First-principles data

Crystal; Space group; Case; Functional; Remark; Formation energy [eV]
La2Ni3Zn5; P-4m2; neutral Ni vacancy (5-fold site), 30-atom cell, from the pure elements; r²SCAN+rVV10; -; 0.78
ZnAs2; I4122; neutral Zn-on-As antisite, 24-atom cell, Zn-rich; PBEsol; doubtful; 1.61